Computed values

Within PBEsol, Mg14SnSb (space group Amm2) ((001) biaxial strain, ε = -2.4%) is found to have a lattice constant a of 9.839 Å, a lattice constant b of 6.634 Å, a lattice constant c of 10.80 Å, a density of 2.735 g/cm³, a mean distance to the nearest neighbour of 3.066 Å and a shortest distance from Sn to its first shell of neighbours of 3.071 Å.
Co4B3 (space group C2/c) (+1.5% biaxial strain in the (100) plane) was studied in PBE, where its lattice constant a equals 6.227 Å, its lattice constant b equals 4.978 Å, its lattice constant c equals 7.770 Å, its density equals 7.525 g/cm³, its mean distance to the nearest neighbour equals 1.978 Å and its shortest distance from B to its first shell of neighbours equals 1.878 Å.
Within rev-vdW-DF2, iodine trifluoride (IF3) (space group Cmc2_1) (remark: doubtful) is found to have a lattice constant a of 5.308 Å and a lattice constant b of 7.844 Å.
RuCo4Ni2 (space group Cm) was studied in PBEsol, where its lattice constant a equals 10.81 Å, its lattice constant b equals 2.483 Å, its lattice constant c equals 6.090 Å, its density equals 9.943 g/cm³, its mean distance to the nearest neighbour equals 2.432 Å and its β of the conventional cell equals 111.9 °.
Within PBEsol, w-boron nitride ((11-20) biaxial strain, ε = +2%) is found to have a lattice constant a of 2.578 Å, a lattice constant c of 4.289 Å, a density of 3.378 g/cm³, a mean distance to the nearest neighbour of 1.568 Å, a shortest distance from B to its first shell of neighbours of 1.568 Å and a longest distance from B to its first shell of neighbours of 1.608 Å. In experiments on unstrained BN (w-BN, wurtzite-like, P63mc), the density is 3.49 g/cm³. In experiments on unstrained BN (wurtzite, P63mc), a = 2.55, c = 4.219 Å (before annealing).
Nb4CP3 (space group Pmmm) was studied in PBEsol, where its lattice constant a equals 3.393 Å, its lattice constant b equals 4.898 Å, its lattice constant c equals 7.103 Å, its density equals 6.704 g/cm³, its mean distance to the nearest neighbour equals 2.363 Å and its shortest distance from C to its first shell of neighbours equals 2.218 Å.
WTiMo2S8 (space group P-6m2) was studied in rev-vdW-DF2, where its lattice constant a equals 3.202 Å, its lattice constant c equals 24.49 Å, its density equals 5.195 g/cm³ and its mean distance to the nearest neighbour equals 2.415 Å.
WMo3Te8 (space group Pmm2) (uniaxial strain ε = +1% along [001]) was studied in rev-vdW-DF2, where its lattice constant a equals 3.527 Å, its lattice constant b equals 14.04 Å, its lattice constant c equals 6.184 Å, its density equals 8.092 g/cm³, its mean distance to the nearest neighbour equals 2.733 Å and its shortest distance from Mo to its first shell of neighbours equals 2.731 Å.
Within PBEsol, MgPbS2 (space group Pmmn) is found to have a lattice constant a of 3.840 Å, a lattice constant b of 5.691 Å, a lattice constant c of 7.958 Å, a density of 5.645 g/cm³ and a mean distance to the nearest neighbour of 2.657 Å.
Ga2AlN3 (space group P3m1) (at 3 GPa) was studied in PBE, where its lattice constant a equals 3.171 Å, its lattice constant c equals 15.44 Å, its density equals 5.150 g/cm³, its mean distance to the nearest neighbour equals 1.926 Å, its shortest distance from Ga to its first shell of neighbours equals 1.943 Å and its longest distance from Ga to its first shell of neighbours equals 1.974 Å.
RbLiTa2O6 (space group Fm-3m) (at 2.5 GPa) was studied in PBEsol, where its lattice constant a equals 7.928 Å, its density equals 7.335 g/cm³ and its mean distance to the nearest neighbour equals 2.146 Å.
Within PBE, ZnAl2P2I2 (space group C2) is found to have a lattice constant a of 8.021 Å, a lattice constant b of 11.60 Å, a lattice constant c of 5.799 Å, a density of 3.622 g/cm³, a mean distance to the nearest neighbour of 2.435 Å and a β of the conventional cell of 132.3 °.
Zr3C2 (space group R3m) was studied in PBE, where its lattice constant a equals 3.348 Å, its lattice constant c equals 24.40 Å, its density equals 6.261 g/cm³ and its mean distance to the nearest neighbour equals 2.279 Å.
MgCu2O4 (space group I4_1/a) (P = 6 GPa) was studied in PBE, where its lattice constant a equals 5.358 Å, its lattice constant c equals 9.324 Å, its density equals 5.344 g/cm³, its mean distance to the nearest neighbour equals 1.881 Å, its shortest distance from Mg to its first shell of neighbours equals 2.174 Å and its longest distance from Mg to its first shell of neighbours equals 2.313 Å.
Within PBEsol, WMoO6 (space group I4/mmm) (P = 7.5 GPa) is found to have a lattice constant a of 5.317 Å, a lattice constant c of 15.05 Å, a density of 5.865 g/cm³, a mean distance to the nearest neighbour of 1.866 Å, a shortest distance from O to its first shell of neighbours of 1.859 Å and a longest distance from O to its first shell of neighbours of 1.907 Å.
NbWGeSi3 (space group Cm) (P = 2 GPa) was studied in r2SCAN, where its lattice constant a equals 8.661 Å, its lattice constant b equals 3.259 Å, its lattice constant c equals 6.531 Å, its density equals 8.421 g/cm³, its mean distance to the nearest neighbour equals 2.632 Å and its shortest distance from Nb to its first shell of neighbours equals 2.666 Å.
Al3NPSb (space group P3m1) (uniaxial strain ε = -1.5% along [11-20]) was studied in PBEsol, where its lattice constant a equals 3.673 Å, its lattice constant c equals 9.737 Å, its density equals 3.651 g/cm³, its mean distance to the nearest neighbour equals 2.171 Å, its shortest distance from Al to its first shell of neighbours equals 1.863 Å and its longest distance from Al to its first shell of neighbours equals 2.378 Å.
Within PBEsol, barium antimonate (BaSb2O6) (space group P-31m) ((11-20) biaxial strain, ε = -3.6%) is found to have a lattice constant a of 5.232 Å, a lattice constant c of 5.543 Å, a density of 5.841 g/cm³, a mean distance to the nearest neighbour of 2.063 Å, a shortest distance from Ba to its first shell of neighbours of 2.623 Å and a longest distance from Ba to its first shell of neighbours of 2.634 Å. In the lab, unstrained BaSb2O6 (PbSb2O6 type, P-31m) shows a = 5.3, c = 5.75 Å.
Mn2SeTe (space group P-6m2) ((0001) biaxial strain, ε = +1.6%) was studied in PBE, where its lattice constant a equals 3.983 Å, its lattice constant c equals 6.260 Å, its density equals 6.109 g/cm³, its mean distance to the nearest neighbour equals 2.753 Å, its shortest distance from Mn to its first shell of neighbours equals 2.724 Å and its longest distance from Mn to its first shell of neighbours equals 2.919 Å.
Within PBE, Ni4Si3Ge (space group Pm) ((010) biaxial strain, ε = -2.25%) is found to have a lattice constant a of 5.132 Å, a lattice constant b of 3.476 Å, a lattice constant c of 5.564 Å, a density of 6.552 g/cm³, a mean distance to the nearest neighbour of 2.294 Å and a shortest distance from Si to its first shell of neighbours of 2.272 Å.
Within PBE, Nb3Mo2CN4 (space group Amm2) ((001) biaxial strain, ε = -0.75%) is found to have a lattice constant a of 2.833 Å, a lattice constant b of 2.917 Å, a lattice constant c of 25.52 Å, a density of 8.480 g/cm³, a mean distance to the nearest neighbour of 2.201 Å and a shortest distance from Mo to its first shell of neighbours of 2.190 Å.
YScAlN3 (space group C2/m) was studied in PBEsol, where its lattice constant a equals 13.77 Å, its lattice constant b equals 3.216 Å, its lattice constant c equals 6.452 Å, its density equals 4.852 g/cm³, its mean distance to the nearest neighbour equals 2.105 Å and its β of the conventional cell equals 103.6 °.
10H-zinc sulfide (uniaxial strain ε = -3% along [11-20]) was studied in PBEsol, where its lattice constant a equals 3.793 Å, its lattice constant c equals 31.11 Å, its density equals 4.268 g/cm³, its mean distance to the nearest neighbour equals 2.306 Å, its shortest distance from S to its first shell of neighbours equals 2.306 Å and its longest distance from S to its first shell of neighbours equals 2.318 Å. When unstrained ZnS (phase not stated) is measured, the density is 4.1 g/cm³ (Ag-activated, small amount). When unstrained ZnS (wurtzite 10H, P63mc) is measured, a = 3.824, c = 31.2 Å.
Within PBE, a two-dimensional (2D) nanosheet of SnSSe is found to have a lattice constant a of 3.784 Å, a mean distance to the nearest neighbour of 2.657 Å and a height between the outermost atoms of 3.075 Å.